First-principles data

Si(111)-H surface (one H on each top Si atom) at an adsorbed HCl coverage of 3.5 per nm², 1.15 nm² cell by r2SCAN+rVV10 (remark: a rebuilt layer, which a real surface needn't reach) → ⟨q_Bader⟩ before modification, lifted surface Si bonded to 3 added Cl 0.67 e, average Bader atomic charge after the modification, for lifted surface Si bonded to 3 of the added Cl 1.93 e